First-principles data

t-ZrO2(001)/bismuth oxytelluride (112) junction; r²SCAN+rVV10; separation work: 0.44 J/m2; shortest interatomic distance across the interface: 2.36 Å; interfacial dipole shift: 0.39 eV
gold(001) on a bixbyite-structured indium oxide (110) substrate; r²SCAN+rVV10 (remark: this method failed a lab check: a work of adhesion's change between two substrates); ideal work of separation (W_sep): 1.25 J/m2; work of adhesion Wad (at most 2γ_metal): 1.25 J/m2; contact angle θ: 96 °
KErS2(0001)/barium trisulfide (101) junction; r²SCAN+rVV10; separation work: 0.60 J/m2; shortest interatomic distance across the interface: 3.00 Å; interfacial dipole shift: -3.03 eV
zirconium(10-11)/silicon carbide (110) (F-43m) junction; r²SCAN+rVV10 (remark: this method failed a lab check: work of separation); separation work: 4.28 J/m2
cubic strontium zirconate (100)/HfPdSn(100) junction; r²SCAN+rVV10; separation work: 1.57 J/m2; shortest interatomic distance across the interface: 2.07 Å; interfacial dipole shift: -1.65 eV
tantalum carbide (100)/molybdenum phosphide (10-10) junction; r²SCAN+rVV10; separation work: 2.36 J/m2; shortest interatomic distance across the interface: 1.83 Å; contact potential Vc: -1.75 eV
titanium monoboride (001)/SrCuAs(10-10) junction; r²SCAN+rVV10 (remark: this method failed a lab check: work of separation); separation work: 2.33 J/m2
scandium trialuminide (111) on a diplatinum silicide (101) substrate; r²SCAN+rVV10 (remark: this method failed its lab check); ideal work of separation (W_sep): 3.06 J/m2; work of adhesion Wad (at most 2γ_metal): 3.00 J/m2; contact angle θ: 0 °
titanium aluminide (110)/cubic lanthanum aluminate (110) junction; r²SCAN+rVV10 (remark: this method failed a lab check: work of separation); separation work: 1.58 J/m2
Pm-3m HfRu(110) on Pnnm Pd2B(010); r²SCAN+rVV10; separation work: 3.99 J/m2; shortest interatomic distance across the interface: 2.28 Å; contact potential Vc: -0.14 eV
silver aluminum telluride (101)/CdZnTe2(100) [zincblende (110)] junction; r²SCAN+rVV10; separation work: 0.27 J/m2; shortest interatomic distance across the interface: 2.70 Å; interfacial dipole shift: -0.05 eV
hafnium disilicide (010)/Cu3Al(001) junction; r²SCAN+rVV10; separation work: 3.12 J/m2; shortest interatomic distance across the interface: 2.30 Å; contact potential Vc: -0.55 eV
cubic germanium telluride (100)/zirconium dichloride (0001) junction; r²SCAN+rVV10; separation work: 0.29 J/m2; shortest interatomic distance across the interface: 3.69 Å
magnesium molybdate (110)/Si3Ge(210) [diamond structure (310)] junction; r²SCAN+rVV10; separation work: 0.66 J/m2; shortest interatomic distance across the interface: 1.74 Å; interfacial dipole shift: -0.92 eV
aluminum arsenate (01-12)/osmium monosilicide (100) junction; r²SCAN+rVV10; separation work: 1.91 J/m2; shortest interatomic distance across the interface: 1.65 Å; interfacial dipole shift: 0.43 eV
iron(110) on a tantalum hemicarbide (01−12) substrate; r²SCAN+rVV10; ideal work of separation (W_sep): 3.25 J/m2; work of adhesion Wad (at most 2γ_metal): 3.25 J/m2; contact angle θ: 82 °; equilibrium interfacial distance d0: 1.73 Å